gaseous SbH2(OtBu), name: (tert-butoxo)dihydridoantimony by binary-encounter-Bethe (BEB) theory on Hartree-Fock orbitals with an ωB97M-V threshold (remark: this method missed its lab check) → peak total electron-impact ionization cross section 16.8 Å²
gaseous SnMe3(OCH2CF3), name: trimethyl(2,2,2-trifluoroethoxo)tin by binary-encounter-Bethe (BEB) theory on Hartree-Fock orbitals with an ωB97M-V threshold (remark: this method missed its lab check) → peak total electron-impact ionization cross section 19.6 Å²
gaseous SnMe3Ph, name: trimethyl(phenyl)tin by binary-encounter-Bethe (BEB) theory on Hartree-Fock orbitals with an ωB97M-V threshold (remark: this method missed its lab check) → peak total electron-impact ionization cross section 25.2 Å²
gaseous VO(OEt)3, name: triethoxooxovanadium by binary-encounter-Bethe (BEB) theory on G0W0 levels//ωB97X-D3(BJ) (remark: not checked against measurements) → peak total electron-impact ionization cross section 27.9 Å², electron energy at the peak of the ionization cross section 82 eV
gaseous SiMeF2, name: difluoro(methyl)silicon by binary-encounter-Bethe (BEB) theory on G0W0 levels//ωB97X-D3(BJ) (remark: this method missed its lab check) → peak total electron-impact ionization cross section 7.89 Å²
gaseous SeEtCl, name: chloro(ethyl)selenium by binary-encounter-Bethe (BEB) theory on G0W0 levels//ωB97X-D3(BJ) (remark: this method missed its lab check) → peak total electron-impact ionization cross section 13.9 Å²
gaseous ReI4, name: rhenium tetraiodide by binary-encounter-Bethe (BEB) theory on G0W0 levels//ωB97X-D3(BJ) (remark: not checked against measurements) → peak total electron-impact ionization cross section 28.5 Å², electron energy at the peak of the ionization cross section 54 eV
gaseous W(CO)5(py), name: pentacarbonyl(pyridine)tungsten by binary-encounter-Bethe (BEB) theory on G0W0 levels//ωB97X-D3(BJ) (remark: not checked against measurements) → peak total electron-impact ionization cross section 35.2 Å², electron energy at the peak of the ionization cross section 80 eV
gaseous InCl3(AsH3), name: (arsine)trichloroindium by binary-encounter-Bethe (BEB) theory on G0W0 levels//ωB97X-D3(BJ) (remark: this method missed its lab check) → peak total electron-impact ionization cross section 19.3 Å²
gaseous Hf(vinyl)(NMe2)3, name: tris(dimethylamido)(vinyl)hafnium by binary-encounter-Bethe (BEB) theory on Hartree-Fock orbitals with an ωB97M-V threshold (remark: not checked against measurements) → peak total electron-impact ionization cross section 32.8 Å², electron energy at the peak of the ionization cross section 74 eV
gaseous Hf(CF3)Cl3, name: trichloro(trifluoromethyl)hafnium by binary-encounter-Bethe (BEB) theory on G0W0 levels//ωB97X-D3(BJ) (remark: not checked against measurements) → peak total electron-impact ionization cross section 18.2 Å², electron energy at the peak of the ionization cross section 83 eV
gaseous ZrF4(NCMe), name: (acetonitrile)tetrafluorozirconium by binary-encounter-Bethe (BEB) theory on G0W0 levels//ωB97X-D3(BJ) (remark: not checked against measurements) → peak total electron-impact ionization cross section 14.6 Å², electron energy at the peak of the ionization cross section 102 eV
gaseous BH(OH)2, name: dihydroxyborane by binary-encounter-Bethe (BEB) theory on Hartree-Fock orbitals with an ωB97M-V threshold (remark: this method missed its lab check) → peak total electron-impact ionization cross section 5.35 Å²
gaseous GeMe(OH)3, name: trihydroxy(methyl)germane by binary-encounter-Bethe (BEB) theory on G0W0 levels//ωB97X-D3(BJ) (remark: this method missed its lab check) → peak total electron-impact ionization cross section 12.0 Å²
gaseous Hf(allyl)(NMe2)3, name: (allyl)tris(dimethylamido)hafnium by binary-encounter-Bethe (BEB) theory on Hartree-Fock orbitals with an ωB97M-V threshold (remark: not checked against measurements) → peak total electron-impact ionization cross section 35.1 Å², electron energy at the peak of the ionization cross section 74 eV
gaseous SiHFCl2, name: dichlorofluorosilane by binary-encounter-Bethe (BEB) theory on G0W0 levels//ωB97X-D3(BJ) (remark: this method missed its lab check) → peak total electron-impact ionization cross section 10.2 Å²
gaseous TaClBr2, name: dibromochlorotantalum by binary-encounter-Bethe (BEB) theory on G0W0 levels//ωB97X-D3(BJ) (remark: not checked against measurements; a ground state's spin is unsure) → peak total electron-impact ionization cross section 17.1 Å², electron energy at the peak of the ionization cross section 62 eV
gaseous AsMe2(OtBu), name: (tert-butoxy)dimethylarsine by binary-encounter-Bethe (BEB) theory on G0W0 levels//ωB97X-D3(BJ) (remark: this method missed its lab check) → peak total electron-impact ionization cross section 24.2 Å²
gaseous FeMe, name: methyliron by binary-encounter-Bethe (BEB) theory on G0W0 levels//ωB97X-D3(BJ) (remark: not checked against measurements) → peak total electron-impact ionization cross section 8.18 Å², electron energy at the peak of the ionization cross section 80 eV
gaseous FeF(CO), name: carbonylfluoroiron by binary-encounter-Bethe (BEB) theory on G0W0 levels//ωB97X-D3(BJ) (remark: not checked against measurements) → peak total electron-impact ionization cross section 8.29 Å², electron energy at the peak of the ionization cross section 106 eV
gaseous WO, name: tungsten monoxide by binary-encounter-Bethe (BEB) theory on G0W0 levels//ωB97X-D3(BJ) (remark: not checked against measurements; a ground state's spin is unsure) → peak total electron-impact ionization cross section 7.66 Å², electron energy at the peak of the ionization cross section 64 eV
gaseous Cu(Me-amd)2, name: bis(N,N'-dimethylacetamidinato)copper by binary-encounter-Bethe (BEB) theory on Hartree-Fock orbitals with an ωB97M-V threshold (remark: not checked against measurements) → peak total electron-impact ionization cross section 30.8 Å², electron energy at the peak of the ionization cross section 80 eV
gaseous Mo(CO)5(NMe3), name: pentacarbonyl(trimethylamine)molybdenum by binary-encounter-Bethe (BEB) theory on Hartree-Fock orbitals with an ωB97M-V threshold (remark: not checked against measurements) → peak total electron-impact ionization cross section 28.3 Å², electron energy at the peak of the ionization cross section 86 eV
gaseous MoSF3, name: trifluorosulfidomolybdenum by binary-encounter-Bethe (BEB) theory on G0W0 levels//ωB97X-D3(BJ) (remark: not checked against measurements) → peak total electron-impact ionization cross section 11.3 Å², electron energy at the peak of the ionization cross section 92 eV
gaseous Ir(acac)(chd), name: (acetylacetonato)(1,3-cyclohexadiene)iridium by binary-encounter-Bethe (BEB) theory on G0W0 levels//ωB97X-D3(BJ) (remark: not checked against measurements) → peak total electron-impact ionization cross section 40.8 Å², electron energy at the peak of the ionization cross section 73 eV
gaseous GaH(OMe), name: hydrido(methoxo)gallium by binary-encounter-Bethe (BEB) theory on Hartree-Fock orbitals with an ωB97M-V threshold (remark: this method missed its lab check) → peak total electron-impact ionization cross section 7.79 Å²
gaseous SbCl3(NH3), name: amminetrichloroantimony by binary-encounter-Bethe (BEB) theory on Hartree-Fock orbitals with an ωB97M-V threshold (remark: this method missed its lab check) → peak total electron-impact ionization cross section 16.4 Å²
gaseous WHCl5, name: pentachlorohydridotungsten by binary-encounter-Bethe (BEB) theory on G0W0 levels//ωB97X-D3(BJ) (remark: not checked against measurements) → peak total electron-impact ionization cross section 22.5 Å², electron energy at the peak of the ionization cross section 68 eV
gaseous AlCl2(PH3), name: dichloro(phosphine)aluminium by binary-encounter-Bethe (BEB) theory on Hartree-Fock orbitals with an ωB97M-V threshold (remark: this method missed its lab check) → peak total electron-impact ionization cross section 14.1 Å²
gaseous GeEt2, name: diethylgermanium by binary-encounter-Bethe (BEB) theory on G0W0 levels//ωB97X-D3(BJ) (remark: this method missed its lab check) → peak total electron-impact ionization cross section 16.7 Å²
gaseous PdS, name: palladium monosulfide by binary-encounter-Bethe (BEB) theory on G0W0 levels//ωB97X-D3(BJ) (remark: not checked against measurements) → peak total electron-impact ionization cross section 10.9 Å², electron energy at the peak of the ionization cross section 70 eV
gaseous Si2H5Cl, name: chlorodisilane by binary-encounter-Bethe (BEB) theory on G0W0 levels//ωB97X-D3(BJ) (remark: this method missed its lab check) → peak total electron-impact ionization cross section 12.2 Å²